Formula & Space group & System & Method & Remark & Result \\
\hline
ordered Cs0.5K0.5O4Br0.5Cl0.5 & R3m & - & GGA-PBEsol & doubtful & hole eff. mass (directional harmonic avg.) 6.830 mₑ \\
Sn2Pt2SSe7 & Cm & sheet, 2 layers & r²SCAN & - & hole eff. mass (directional harmonic avg.) 0.435 mₑ \\
ordered Al0.5Ga1.5SiO5 & Cm & - & GGA-PBEsol & doubtful: two programs disagree under PBEsol & hole eff. mass (directional harmonic avg.) 1.878 mₑ \\
ordered Ga0.5Al0.5Te0.125Se0.375S0.5 & P3m1 & - & rev-vdW-DF2 & - & hole eff. mass (directional harmonic avg.) 0.423 mₑ; mixing enthalpy with respect to P3m1 GaAlTeS and P3m1 GaAlSeS 1.347 meV/atom \\
ordered W0.2Mo0.8S0.8Se1.2 & Cm & - & N12 & - & hole eff. mass (directional harmonic avg.) 0.889 mₑ \\
ScMoO4F & C2/m & - & r2SCAN+D3(BJ) & doubtful: it relaxed to a cell whose proportions differ from the given one's by over 8% & hole eff. mass (directional harmonic avg.) 3.458 mₑ \\
NiV2F12 & P-1 & sheet, 1 layer & LDA+U & doubtful & hole eff. mass (directional harmonic avg.) 4.956 mₑ \\
MgCdZnS3 & P6_3mc & - & EV93 & - & hole eff. mass (directional harmonic avg.) 0.740 mₑ \\
ordered Bi2S0.5Se2.5 & Cm & - & GLLB-SC & - & hole eff. mass (directional harmonic avg.) 0.537 mₑ \\
ordered Mg0.25Hg0.25Zn0.5S & R3m & - & r2SCAN+SOC & - & hole eff. mass (directional harmonic avg.) 0.542 mₑ \\
BaAu2SnSeS3 & P1 & - & HSE06 & - & hole eff. mass (directional harmonic avg.) 0.608 mₑ; mixing enthalpy with respect to I222 BaAu2SnS4 and I222 BaAu2SnSe4 3.162 meV/atom \\
wolframite-type MgWO4 & P2/c & - & GGA-PBEsol & doubtful & hole eff. mass (directional harmonic avg.) 2.443 mₑ \\
Li2CdSiTe4 & I-42m & - & rev-vdW-DF2 & doubtful & hole eff. mass (directional harmonic avg.) 0.369 mₑ \\
KCl2F & P4/mmm & - & HSE06 & - & hole eff. mass (directional harmonic avg.) 2.340 mₑ \\
Tl2HgSnS4 & C2 & - & GGA-PBEsol & - & hole eff. mass (directional harmonic avg.) 0.508 mₑ \\
boron monoselenide (BSe) & Fmm2 & two-dimensional (2D) nanosheet, 3-layer slab & LDA & - & hole eff. mass (directional harmonic avg.) 6.770 mₑ \\
Zr6MoWN12 & Cm & - & GGA-PBEsol & doubtful & hole eff. mass (directional harmonic avg.) 1.700 mₑ \\
Y2BiSbO6 & R3 & - & GGA-PBEsol & - & hole eff. mass (directional harmonic avg.) 2.495 mₑ; mixing enthalpy with respect to R3c YBiO3 and R3c YSbO3 15.53 meV/atom \\
CaTlI3 & P21/m & sheet, 2 layers & rVV10 & - & hole eff. mass (directional harmonic avg.) 1.261 mₑ \\
ordered Al0.75Ga0.25SI & Cm & - & BEEF-vdW & - & hole eff. mass (directional harmonic avg.) 0.878 mₑ; mixing enthalpy with respect to Pmn21 GaSI and Pmn21 AlSI 0.729 meV/atom \\
CaBi2S4 & R-3m & - & rVV10 & - & hole eff. mass (directional harmonic avg.) 0.536 mₑ; Voigt–Reuss–Hill shear modulus 24.32 GPa; VRH Young's modulus 60.97 GPa; elastic modulus C11 93.66 GPa; elastic modulus C12 27.87 GPa \\
PbMn2Br6 & C2/m & - & r2SCAN+rVV10 & doubtful & hole eff. mass (directional harmonic avg.) 1.538 mₑ \\
CuCd2GaTeS3 & Cm & - & r²SCAN & - & hole eff. mass (directional harmonic avg.) 0.454 mₑ; mixing enthalpy with respect to I-42m CuCd2GaTe4 and I-42m CuCd2GaS4 29.35 meV/atom \\
MgSnSi2O6 & R3 & two-dimensional (2D) nanosheet, 2-layer slab & LDA & doubtful & hole eff. mass (directional harmonic avg.) 8.890 mₑ \\
InAlSe3 & R3m & two-dimensional (2D) nanosheet, 1-layer slab & TASK & - & hole eff. mass (directional harmonic avg.) 0.499 mₑ \\
ordered Al0.5In1.5O3 & Cm & - & r²SCAN & - & hole eff. mass (directional harmonic avg.) 1.503 mₑ; mixing enthalpy with respect to C2/m In2O3 and C2/m Al2O3 94.25 meV/atom \\
RbICl6 & R-3m & - & r²SCAN & - & hole eff. mass (directional harmonic avg.) 0.654 mₑ; median photon energy of the optical transitions 4.400 eV \\
LiAg3Cu2P2S8 & C2 & - & r²SCAN & doubtful & hole eff. mass (directional harmonic avg.) 1.250 mₑ \\
CaP4 & P2_1/c & - & BLYP & - & hole eff. mass (directional harmonic avg.) 0.569 mₑ \\
Sn3S5Se & Cm & - & r2SCAN+rVV10 & - & hole eff. mass (directional harmonic avg.) 0.610 mₑ \\
ordered GeSe0.75Te0.25 & P2_1/m & - & r2SCAN+rVV10 & - & hole eff. mass (directional harmonic avg.) 0.455 mₑ \\
FeOs3In12 & Amm2 & - & rSCAN & - & hole eff. mass (directional harmonic avg.) 0.753 mₑ; median photon energy of the optical transitions 2.787 eV \\